DFT results

- OH/H-terminated Si(100)-(2×1) (one of each per dimer, all OH on the same side of the dimer row), band of the bend of OH bonded to Si (one mode per cell) at the reacting site after the step O-H* + HfCl4 → O-HfCl3* + HCl, lateral cell size 1.2 nm²: r2SCAN+rVV10 (remark: the product may have lower forms) harmonic wavenumber 855 cm-1, harmonic freq. (deuterated, H → D) 624 cm-1
- Q³ α-cristobalite SiO2(101) surface (4.9 SiOH nm⁻²), band of the bend of OH bonded to Si (2 modes per cell) at the reacting site after the step O-MoCl4* + H2O → O-MoCl3(OH)* + HCl (earlier: MoCl5 binds at O-H and loses Cl as HCl), lateral cell size 1.6 nm²: DFT-PBEsol (remark: such values missed their lab check in r2SCAN+rVV10; the product may have lower forms) harmonic freq. (intensity-weighted avg.) 1000 cm-1
- Ge(110) with adsorbed H covering the rest of the surface, band of the Ge-H stretch of GeH bonded to three Ge (one mode per cell) at the reacting site before the step PH3(g) → PH2* + H* (at two bonded surface atoms (bare Ge and bare Ge)), lateral cell size 1.4 nm²: r2SCAN+rVV10 harmonic wavenumber 2020 cm-1, fundamental frequency in the Morse oscillator model 1939 cm-1, harmonic freq. (deuterated, H → D) 1438 cm-1
- baddeleyite-type HfO2, Si on the Hf site adjacent to interstitial H, charge +1, C1 symmetry, local vibrational mode: the highest of 6, mainly a stretch of O-H: PBEsol at r2SCAN's lattice (remark: rough, as the stretch pulls hard on its neighbours) harmonic wavenumber 3039 cm-1
- hydroxylated (0001) surface of hexagonal La2O3 with 10.0 OH groups per square nanometer, band of the O-H stretch of hydrogen-bonded OH bonded to two La (one mode per cell), lateral cell size 1.2 nm²: r2SCAN+rVV10 (remark: such values missed their lab check in r2SCAN+rVV10; one of several forms of this termination) harmonic wavenumber 3669 cm-1, harmonic freq. (deuterated, H → D) 2671 cm-1
- β-Si3N4(0001) with surface densities of 6.0 nm⁻² for NH2 and 6.0 nm⁻² for NH, band of the rock of CH3 bonded to Si (mixed with the antisymmetric Si-C stretch of CH3 bonded to Si; skeletal bend at Si bonded to two C and two N; the 2nd highest in wavenumber of 4 such; one mode per cell) at the reacting site after the step N-H* + SiMe3(NMe2) → N-SiMe2(NMe2)* + CH4, lateral cell size 1.5 nm²: DFT-PBEsol (remark: such values missed their lab check in r2SCAN+rVV10; the product may have lower forms) harmonic wavenumber 762 cm-1
- bare Mo(110) surface, band of the in-plane vibration of H bonded to three Mo (mixed with the up-and-down vibration of H bonded to three Mo; 2 modes per cell) at the reacting site after the step NH3 → NH2* + H* (NH3 dissociates at a bond to H), lateral cell size 1.1 nm²: rev-vdW-DF2 (remark: such values missed their lab check in r2SCAN+rVV10; the product may have lower forms) harmonic freq. (intensity-weighted avg.) 785 cm-1
- otherwise H-covered 4H-SiC(000-1) with bilayer steps, gain peak (mostly the Si-H stretch of SiH3 bonded to Si) in the infrared difference spectrum (after less before, reacting groups only, field normal to the surface, 20 cm-1 line width) of the step SiH4(g) → SiH3* + H* (at an atom of a step's edge and the lower terrace's nearest (bare Si and bare C); with very narrow terraces), 2.6 nm² cell: r2SCAN+rVV10 (remark: the product may have lower forms) harmonic wavenumber 2157 cm-1
- bare Ru(0001) surface, band of the antisymmetric C-H stretch of CH3 bonded to N (the lower in wavenumber of 2 such; 4 modes per cell) at the reacting site after the step Hf(NMe2)4 → Hf(NMe2)3* + NMe2*, lateral cell size 1.0 nm²: r2SCAN+rVV10 (remark: such values missed their lab check in r2SCAN+rVV10; the product may have lower forms) harmonic freq. (intensity-weighted avg.) 2950 cm-1, fundamental frequency in the Morse oscillator model 2812 cm-1, harmonic freq. (deuterated, H → D) 2181 cm-1
- OH-terminated α-Al2O3(0001) with 15.3 bridging OH nm⁻², band of the skeletal bend at Al bonded to six O (mixed with the Hf-O stretch of O bonded to two Al and Hf; Al-O stretch of O bonded to two Al and Hf; one mode per cell) at the reacting site after the step O-H* + HfCl4 → O-HfCl3* + HCl, lateral cell size 1.4 nm²: r2SCAN+rVV10 (remark: such values missed their lab check in r2SCAN+rVV10; the product may have lower forms) harmonic wavenumber 763 cm-1, harmonic freq. (deuterated, H → D) 759 cm-1
- AlN, B on the Al site adjacent to interstitial H, charge -1, Cs symmetry, local vibrational mode: the 4th highest of 5, in a phonon gap: DFT-r2SCAN (remark: its lab check passed, but had no case like this) harmonic wavenumber 596 cm-1, harmonic LVM frequency for ¹⁰B instead of ¹¹B at the defect B site 602 cm-1, harmonic wavenumber after ¹⁴N → ¹⁵N isotope substitution at an N site 1.64 Å from the defect B atom 594 cm-1
- gaseous W(N2)⁻, quartet, anion of: (dinitrogen)tungsten: ωB97X-D3(BJ) (remark: a ground state's spin is unsure) harmonic frequency ω_1 (of 4 modes, lowest first) 326 cm-1, harmonic frequency ω_2 (of 4 modes, lowest first) 329 cm-1, harmonic frequency ω_3 (of 4 modes, lowest first) 426 cm-1, harmonic frequency ω_4 (of 4 modes, lowest first) 1884 cm-1
- 2H-WSe2 (P63/mmc), interstitial H next to interstitial H, 2H polytype, at the measured lattice, charge 0, Ci but nearly C2h symmetry, local vibrational mode: the 3rd highest of 5, mainly a rattling of the whole H2 molecule: DFT-HSE06 harmonic wavenumber 627 cm-1
- OH-terminated amorphous InGaZnO4 (6.9 OH nm⁻²), band of the bend of OH bonded to Ga (the higher in wavenumber of 2 such; one mode per cell), lateral cell size 1.2 nm²: r2SCAN+rVV10 (remark: such values missed their lab check in r2SCAN+rVV10; one small patch, and a learned potential made the glass) harmonic wavenumber 989 cm-1, harmonic freq. (deuterated, H → D) 734 cm-1